PBEsol + SOC gives hexagonal La3NiPd2Sn3 [#189] an ω_p (E ∥ a) of 1.5 eV and a ħω_p,c of 2.6 eV.

HSE06 + SOC predicts that free carriers (electrons) in trigonal YCuSeS [#156] has a thermopower at 900 K for a doping level of 1e+18 cm⁻³ of -785 μV/K, a thermopower at 900 K for a doping level of 1e+19 cm⁻³ of -586 μV/K, a thermopower at 900 K for a doping level of 1e+20 cm⁻³ of -388 μV/K and a thermopower at 900 K for a doping level of 1e+21 cm⁻³ of -191 μV/K.